| formula | system | functional | remark | PL FWHM (0 K, electron capture, initial charge 0) [eV] |
|---|---|---|---|---|
| beta-N4Si3 | yttrium incorporated on the silicon sublattice, M_tot = 1 μ_B at q = 0, M_tot = 0 μ_B at q = -1 | HISS | such values missed their lab check | 0.67 |